Computed values

* substitutional Si on the Al site at the metastable variant of the Σ5 (310)[001] symmetric tilt grain boundary in θ-CuAl2, substitutional at an Al site 1.3 Å from the GB plane, one solute per 0.91 nm²: DFT (r2SCAN) (remark: not checked against measurements) segregation energy from substitutional solution in the CuAl2 bulk (negative when the solute is bound) -0.44 eV